Compound; Space group; Case; Theory; Computed smallest direct gap [eV]
trigonal ordered AlP₀.₅As₀.₅(112̄0); P3m1; slab thickness = 11.9 Å; PBE+D2; 1.686